DFT-HSE06 run on CsVS2O8 [P-3], neutral vanadium antisite on the S site, 36-site supercell (remark: doubtful) finished: calculated widest DOS gap near the Fermi level EF = 1.546 eV
DFT-PBEsol run on Al7P4Sb3 [R3], point defect S_Sb, on 1 of 12 sublattice sites finished: calculated widest DOS gap near the Fermi level EF = 1.080 eV, calculated energy gap between occupied and unoccupied states = 0.000 eV
HISS+SOC run on Cd6Zn2SSe7 [P3m1], neutral S-on-Se antisite (site 1 of 7), 48-atom cell finished: calculated widest DOS gap near the Fermi level EF = 1.834 eV, calculated energy gap between occupied and unoccupied states = 1.834 eV
DD-PBE0 run on MgCd2Se3 [Imm2], neutral point defect V_Cd, 30-site supercell finished: calculated widest DOS gap near the Fermi level EF = 1.534 eV, maximum site-projected spin moment = 0.311 μB